{"compound": "rutile-phase TiO2 containing 2 La in place of Ti and 1 vacant O site per 8 formula units", "system": "(001) film, biaxial strain ε = -2%, minimum-energy configuration among those sampled, P1", "method": "PBEsol", "remark": "not checked against measurements; the rutile cell is partly reconstructed", "strain energy E_strain relative to the zero-stress cell [meV per formula unit]": 13.1, "mean of the two in-plane principal stresses (tension taken as positive) [GPa]": -2.8}
{"compound": "CaZrO3 (perovskite)", "system": "epitaxial (110) film, 0% in-plane biaxial strain, P-1 symmetry", "method": "r2SCAN+rVV10", "remark": "not checked against measurements", "strain energy E_strain relative to the zero-stress cell [meV per formula unit]": 10.6, "mean of the two in-plane principal stresses (tension taken as positive) [GPa]": -0.3}
{"compound": "rutile-phase TiO2 containing 2 Al in place of Ti and 1 vacant O site per 16 formula units", "system": "lowest-energy configuration found, (101) film epitaxially strained to IrO2, space group Cm", "method": "LDA", "remark": "not checked against measurements; the rutile cell can't hold a distortion that may lower it; functionals give different space groups; for one orientation of the dopants", "strain energy E_strain relative to the zero-stress cell [meV per formula unit]": 5.8, "mean of the two in-plane principal stresses (tension taken as positive) [GPa]": -1.6, "basal-parameter misfit strain imposed on the film plane (+ tensile, − compressive) [%]": -2.13, "film in-plane strain set through cell parameter c (positive in tension) [%]": 7.81}
{"compound": "NaCl-type MgO with 4 Be substituted for Mg per 16 formula units", "system": "disorder represented by one quasirandom cell (P1), (001) film with both in-plane strains at 0%", "method": "PBEsol", "remark": "not checked against measurements", "strain energy E_strain relative to the zero-stress cell [meV per formula unit]": 0.0, "mean of the two in-plane principal stresses (tension taken as positive) [GPa]": 0.0}
{"compound": "rutile-phase TiO2 containing 2 Ga in place of Ti and 1 vacant O site per 8 formula units", "system": "film orientation: (110), biaxial strain: 0%, space group: Cm, configuration: lowest in energy found", "method": "r2SCAN+rVV10", "remark": "not checked against measurements; for one orientation of the dopants", "strain energy E_strain relative to the zero-stress cell [meV per formula unit]": 0.0, "mean of the two in-plane principal stresses (tension taken as positive) [GPa]": 0.0}
{"compound": "Ruddlesden–Popper (RP) compound Sr2TiO4", "system": "epitaxial (001) film, -0.5% in-plane biaxial strain, I4/mmm symmetry", "method": "LDA", "remark": "not checked against measurements", "strain energy E_strain relative to the zero-stress cell [meV per formula unit]": 4.4, "mean of the two in-plane principal stresses (tension taken as positive) [GPa]": -1.6}
{"compound": "TiO2 (anatase, 8 f.u. cell, 1 Zr in place of Ti)", "system": "film orientation: (101), biaxial strain: +2%, SG: P1", "method": "LDA", "remark": "not checked against measurements", "strain energy E_strain relative to the zero-stress cell [meV per formula unit]": 24.8, "mean of the two in-plane principal stresses (tension taken as positive) [GPa]": 5.6}
{"compound": "SrTiO3 (perovskite)", "system": "epitaxial (001) film, -3% in-plane biaxial strain, I4cm symmetry", "method": "LDA", "remark": "not checked against measurements", "strain energy E_strain relative to the zero-stress cell [meV per formula unit]": 93.0, "mean of the two in-plane principal stresses (tension taken as positive) [GPa]": -9.4}
{"compound": "Ruddlesden-Popper Sr2ZrO4", "system": "(001) film at 0% biaxial strain, space group P42/ncm", "method": "LDA", "remark": "not checked against measurements", "strain energy E_strain relative to the zero-stress cell [meV per formula unit]": 0.0, "mean of the two in-plane principal stresses (tension taken as positive) [GPa]": 0.0}
{"compound": "LaAlO3 (perovskite)", "system": "orthorhombic Imma film, (001) orientation, biaxial strain of +1%", "method": "LDA", "remark": "not checked against measurements", "strain energy E_strain relative to the zero-stress cell [meV per formula unit]": 10.3, "mean of the two in-plane principal stresses (tension taken as positive) [GPa]": 3.3}
{"compound": "TiO2 in its rutile form", "system": "film orientation: (101), biaxial strain: +2%, SG: P1", "method": "PBEsol", "remark": "not checked against measurements", "strain energy E_strain relative to the zero-stress cell [meV per formula unit]": 24.5, "mean of the two in-plane principal stresses (tension taken as positive) [GPa]": 5.9}
{"compound": "BaTiO3 (perovskite)", "system": "epitaxial (001) film, -2% in-plane biaxial strain, P4mm symmetry", "method": "r2SCAN+rVV10", "remark": "not checked against measurements", "strain energy E_strain relative to the zero-stress cell [meV per formula unit]": 20.7, "mean of the two in-plane principal stresses (tension taken as positive) [GPa]": -3.3}
{"compound": "perovskite SrTiO3 with 1 Ba for Sr in 4 formula units", "system": "(001) film at +3% biaxial strain, space group Pm", "method": "LDA", "remark": "not checked against measurements; for one orientation of the dopants", "strain energy E_strain relative to the zero-stress cell [meV per formula unit]": 77.7, "mean of the two in-plane principal stresses (tension taken as positive) [GPa]": 6.3}
{"compound": "KNbO3 (perovskite)", "system": "(001) film at +3% biaxial strain, space group Amm2", "method": "LDA", "remark": "not checked against measurements", "strain energy E_strain relative to the zero-stress cell [meV per formula unit]": 70.5, "mean of the two in-plane principal stresses (tension taken as positive) [GPa]": 5.7}
{"compound": "SrTiO3 (perovskite)", "system": "coherent (111) epilayer on SrNbO3 substrate, SG Cc", "method": "LDA", "remark": "not checked against measurements", "strain energy E_strain relative to the zero-stress cell [meV per formula unit]": 119.7, "mean of the two in-plane principal stresses (tension taken as positive) [GPa]": 10.0, "biaxial epitaxial strain η (negative = compressive, positive = tensile) [%]": 3.19}
{"compound": "anatase TiO2 with 1 Si for Ti in 8 formula units", "system": "(001) film at -2% biaxial strain, space group P-42m", "method": "r2SCAN+rVV10", "remark": "not checked against measurements; its symmetry isn't settled", "strain energy E_strain relative to the zero-stress cell [meV per formula unit]": 27.0, "mean of the two in-plane principal stresses (tension taken as positive) [GPa]": -6.6}
{"compound": "TiO2 in its rutile form", "system": "P1 structure, (101) film constrained to the WO2 lattice", "method": "PBEsol", "remark": "not checked against measurements", "strain energy E_strain relative to the zero-stress cell [meV per formula unit]": 114.8, "mean of the two in-plane principal stresses (tension taken as positive) [GPa]": 9.9, "basal-parameter misfit strain imposed on the film plane (+ tensile, − compressive) [%]": 6.46, "film in-plane strain set through cell parameter c (positive in tension) [%]": -5.80}
{"compound": "rutile-type TiO2 with 1 Si substituted for Ti per 8 formula units", "system": "P1 structure, (101) film constrained to the SnO2 lattice", "method": "r2SCAN+rVV10", "remark": "not checked against measurements", "strain energy E_strain relative to the zero-stress cell [meV per formula unit]": 132.2, "mean of the two in-plane principal stresses (tension taken as positive) [GPa]": 10.4, "basal-parameter misfit strain imposed on the film plane (+ tensile, − compressive) [%]": 4.58, "film in-plane strain set through cell parameter c (positive in tension) [%]": 9.58}
{"compound": "KTaO3 (perovskite)", "system": "epitaxial (001) film, -2% in-plane biaxial strain, P4mm symmetry", "method": "r2SCAN+rVV10", "remark": "not checked against measurements", "strain energy E_strain relative to the zero-stress cell [meV per formula unit]": 82.6, "mean of the two in-plane principal stresses (tension taken as positive) [GPa]": -10.2}
{"compound": "TiO2 (anatase, 8 f.u. cell, 1 Hf in place of Ti)", "system": "film orientation: (101), biaxial strain: +2%, SG: P1", "method": "PBEsol", "remark": "not checked against measurements", "strain energy E_strain relative to the zero-stress cell [meV per formula unit]": 23.1, "mean of the two in-plane principal stresses (tension taken as positive) [GPa]": 5.1}
{"compound": "rutile-phase TiO2 containing 2 Al in place of Ti and 1 vacant O site per 8 formula units", "system": "film orientation: (110), biaxial strain: +2%, space group: Cm, configuration: lowest in energy found", "method": "LDA", "remark": "not checked against measurements", "strain energy E_strain relative to the zero-stress cell [meV per formula unit]": 37.2, "mean of the two in-plane principal stresses (tension taken as positive) [GPa]": 9.2}
{"compound": "rs-MgO", "system": "epitaxial (111) film, -2% in-plane biaxial strain, R-3m symmetry", "method": "LDA", "remark": "not checked against measurements", "strain energy E_strain relative to the zero-stress cell [meV per formula unit]": 20.0, "mean of the two in-plane principal stresses (tension taken as positive) [GPa]": -9.2}
{"compound": "TiO2 in its rutile form", "system": "(101) film at 25% of the full misfit strain on SnO2, space group P21/c", "method": "LDA", "remark": "not checked against measurements; its symmetry isn't settled", "strain energy E_strain relative to the zero-stress cell [meV per formula unit]": 10.5, "mean of the two in-plane principal stresses (tension taken as positive) [GPa]": 4.5, "basal-parameter misfit strain imposed on the film plane (+ tensile, − compressive) [%]": 0.95, "film in-plane strain set through cell parameter c (positive in tension) [%]": 2.34}
{"compound": "Ruddlesden-Popper Sr4Ti3O10", "system": "(001) film at -0.5% biaxial strain, space group Cmce", "method": "r2SCAN+rVV10", "remark": "not checked against measurements", "strain energy E_strain relative to the zero-stress cell [meV per formula unit]": 10.3, "mean of the two in-plane principal stresses (tension taken as positive) [GPa]": -1.6}